First-principles data

Lu2RuAl (space group Fm-3m) | r2SCAN | formation enthalpy -0.45 eV per atom
NaO₈ReSrW (space group I4̄) | r²SCAN+U, scaled to measurement | r2SCAN+U-derived photon energy of Mn(II) emission 2.54 eV
YTi5Pt5AuSnGe5 (space group Pmm2) | r2SCAN | bulk modulus 147 GPa
As₂Cs₂Si (space group P4₂/mcm) | HSEsol | formation enthalpy -0.52 eV per atom
Al₅GaS₁₂Zn₄ (0001) (space group P3m1) | r2SCAN | surface formation energy 0.25 J m⁻²
C₆HfMo₃Ti₂ (112̄2) (space group P6₃22) | r2SCAN | surface formation energy 2.71 J m⁻²
Ga₂MgN₄Si (space group I4̄2m) | r2SCAN | energy separation to the next conduction band at the CBM 0.59 eV | minimum energy spacing between the highest and second-highest valence bands near the band edge 0.48 eV | minimum eigenvalue of the hole effective-mass tensor 0.84 m_e | largest principal effective mass of holes 1.65 m_e | depth of the highest opposite-spin valence state below the valence band maximum 0.00 eV | VB1–VB2 splitting at the VBM 0.66 eV
Ti6InGa (space group P-6m2) | r2SCAN | modulus of rigidity (G) 36 GPa | modulus of elasticity in tension 98 GPa
Lu₂Se₄Sr (space group Pnma) | DD-r²SCANH with spin-orbit coupling | theoretical energy gap 2.52 eV
In₂KLiS₄ (space group I4̄2m), face: (0 0 1) | r²SCAN+rVV10 (remark: with most of the surface rearranged) | area fraction of {001} facets in the Wulff shape 28 %
RbGa3F8 (space group P4/nmm) | G0W0 with the Bethe-Salpeter equation (from r²SCAN) | theoretical optical band gap (G0W0-BSE) 5.81 eV | energy of the lowest-lying direct excitonic state at the G₀W₀+BSE level 5.88 eV | theoretical excitonic binding energy entering the optical bandgap 0.96 eV
F₂Ge₃Se₅ (001) (space group I4̄) | r²SCAN+rVV10 | semi-local DFT electron affinity (EA) 5.53 eV | IE (semilocal DFT) 7.33 eV